Computed values

GaN, In–vacancy defect pair (In_Ga–V_Ga), charge 0, spin 3/2, about Cs symmetry, nucleus: Ga with 4 N at 1.92 to 1.95 Å, 3.88 Å from the atom with the most spin, mean of 2 alike
functional: r2SCAN on HSE06 geometries
remark: the isotropic part lacks core polarization; in a test radical the isotropic part was over 25% off the all-electron value
isotropic ⁶⁹Ga hyperfine coupling a: -34.3 MHz
axial ⁶⁹Ga hyperfine coupling b (A∥ = a + 2b): -0.26 MHz